- ZrSn2S6, Sb substituting for Sn in a sheet, 1 in 6: PBEsol workfunction 6.13 eV